Calculated properties

Task: estimate the DFT-LDA result for α-elemental tin (-0.5% isotropic strain within the (111) plane).
Answer: mean density of states in a window of roughly ±0.2 eV centred on E$_{F}$ 0.062 states/eV per atom, energy difference ΔE with respect to the unstrained lattice 0.435 meV per atom and average in-plane stress (σ$_{xx}$ + σ$_{yy}$)/2 (tensile > 0) -0.427 GPa